| Formula | Symmetry | Case | Functional | Remark | PL band width W(0 K) for hole capture by the -3 state [eV] |
|---|---|---|---|---|---|
| monoclinic HfO2 | P21/c | Cu on Hf's site, net spin 1 μB at charge -2 and 0 μB at charge -3 | HSE06 | the host also self-traps holes; such values missed their lab check | 0.52 |